DFT results

When PrMnO₄ (praseodymium manganese oxide) (P2₁/c) is calculated with r2SCAN+rVV10, the electron effective mass is 3.98 m₀.